Computed values

MACE-MPA-0 (machine-learned potential) predicts that EuIrPt [Imma] has a volume of 19.1 Å³/atom. rVV10 predicts that the neutral Mn self-interstitial (Mnᵢ) in MnI₄ [P-1] (simulation box of 30 atoms) has a net spin moment of the cell of 25 μB and a largest spin moment on one atom of 4.053 μB. r²SCAN gives a (001) slab of BaMg₂Au (~13 Å thick, indexed on the ordered crystal's axes, outermost Mg replaced by Cd) a work function of 3.41 eV. HSE06 gives the (11-20) surface plane of Ti₂CSb [R-3m] (thickness t = 6.4 Å) (remark: doubtful: it includes the strain energy of another functional's geometry) a surface energy of 1.71 J/m2. HISS predicts that MgHf₂Pt₄Zn [R-3m] has a theoretical band gap of 0.00 eV. r2SCAN+SOC predicts that the (110) surface of Ca5Zn4Ge [P4/mmm] (10.1 Å film) has a density of states within about 0.2 eV of the Fermi level of 0.675 states/eV per atom. r²SCAN predicts that Co₆Ga₅Al [Cmmm] has a density of states within about 0.4 eV of the Fermi level of 0.559 states/eV per atom. PBEsol gives substitutional Pt on the Ni site (PtNi) in NiFe [P6₃/mmc] (site fraction 1/18) a density of states within about 0.4 eV of the Fermi level of 1.107 states/eV per atom, a spin polarisation near the Fermi level of -35.33 % and a largest spin moment on one atom of 2.524 μB. PBEsol+DMFT predicts that FeCoNi₃Pt₃ [C2/m] has a largest lasting moment of a d shell in the paramagnet of 2.875 μB and a largest instantaneous moment of a d shell of 3.039 μB. r²SCAN predicts that the (010) surface plane of Rh₅Sn [Cmmm] (thickness t = 5.8 Å) has a surface energy of 2.60 J/m2. HSE06 predicts that substitutional Al on the Zn site (AlZn) (site 2 of 5) in TiAg₃Zn₁₂ [P4/mmm] (4.17% Al-doped) has a density of states within about 0.4 eV of the Fermi level of 0.256 states/eV per atom. HSE06 gives a (010) film of BiSb3Te6 (about 8 Å thick (on the ordered crystal's own axes), with S for the outermost Te) a theoretical band gap of 1.02 eV. r²SCAN gives MgCdSTe [Pmc2₁] a shear modulus (Hill average) of 15.51 GPa, a Young's modulus (Hill average) of 42.02 GPa, a Poisson's ratio (Hill average) of 0.355, a longitudinal speed of sound in a polycrystal of 4.019 km/s, a transverse speed of sound in a polycrystal of 1.906 km/s and an elastic Debye temperature of 208.2 K. PBEsol predicts that Cs₂YbBr₄ [I4/mmm] has a bulk modulus of 18 GPa. LDA gives TiCu₆GeSe₈ [I-4m2] a density of states within about 0.4 eV of the Fermi level of 0.534 states/eV per atom. HSE06 predicts that Mg₃Pd₂In [P4/mmm] has a density of states within about 0.2 eV of the Fermi level of 0.302 states/eV per atom. rVV10 predicts that an ultrathin sheet of germanium diarsenide [Pbam] (1 monolayer) has an electron effective mass of 0.19 m_e. HSE12 gives the (110) surface plane of NbV₂Mo [P4/mmm] (thickness t = 8.7 Å) a theoretical band gap of 0.00 eV. r2SCAN+D3(BJ)-ATM+SOC predicts that the (101) surface plane of W₅RuIr₄ [P4/mmm] (thickness t = 10.9 Å) has a density of states within about 0.2 eV of the Fermi level of 0.761 states/eV per atom. r2SCAN+rVV10 gives Co₅Ni₃Si₄ [Pm] a density of states within about 0.4 eV of the Fermi level of 0.766 states/eV per atom. r2SCAN+SOC gives HfNbZn₂ [P4/mmm] a density of states within about 0.4 eV of the Fermi level of 0.564 states/eV per atom. SOGGA gives the (11-20) surface plane of CaZrP₂ [R3m] (thickness t = 3.8 Å) (remark: doubtful: it includes the strain energy of another functional's geometry) a surface energy of 1.03 J/m2. MACE-MPA-0 (machine-learned potential) gives the (100) surface plane of LaZnPO [P4/nmm] (thickness t = 6.0 Å) a surface energy of 0.95 J/m2. r2SCAN+D3(BJ) predicts that BaCa₃La₂N₄ [Pm] has a density of states within about 0.4 eV of the Fermi level of 0.218 states/eV per atom and an energy of mixing from Ca2LaN2 and Ba2LaN2 in the R-3m structure of 11.91 meV/atom.